DFT results

Formula & Symmetry & System & Theory & Remark & Result \\
\hline
TiMoSeTe₃ & P-1, No. 2 & neutral Cu interstitial (Cuᵢ), supercell size: 24 atoms & rVV10 & doubtful: the average over energy may be far from the value at the Fermi level itself, and can even change the other way & D(E) averaged from about 0.4 eV below to about 0.4 eV above EF 0.582 states/eV per atom \\
InAl₃PAs₃ & Pmm2, No. 25 & substitutional Pb on the In site (Pb_In), substituted fraction x = 1/4 & DFT (LDA) & doubtful: it includes the strain energy of another functional's geometry & energy of substitution 1.47 eV \\
HfZr4TiN6 & Pm & neutral N vacancy (next to 2 Hf, 1 Ti and 3 Zr), 24-atom cell, from the pure elements & r2SCAN+SOC & - & formation energy 3.50 eV \\
Zr₂MnRh & - & (110)-oriented film, ~11 Å thick, outermost Mn replaced by Ti & DFT-HSE06 & doubtful & vacuum work function 4.35 eV \\